Calculated properties

formula	case	method	remark	E_seg vs. substitutional solute in bulk Mo (E_seg < 0: segregation favored) [eV]
Hf at the Σ13 (510) symmetric tilt grain boundary about [001] in bcc Mo	on the Mo site under the strongest compression, 1 solute/0.76 nm²	r2SCAN	this method missed its lab check	0.47